Formula & Space group & Method & Remark & Computed E$_g$ [eV] \\
\hline
Al$_3$IrLa & I4mm & r2SCAN meta-GGA & - & 0.00 \\
C$_7$H$_{15}$F$_6$N$_2$O$_2$P & P2$_1$ & HSE06 hybrid DFT & - & 6.42 \\
Ni$_4$Cu$_3$CaO$_{12}$ & Im$\bar{3}$ & HSE06 hybrid DFT & - & 0.00 \\
TbSmO$_2$Br$_2$ & P4mm & HSE06 hybrid DFT & 4f levels left out & 5.54 \\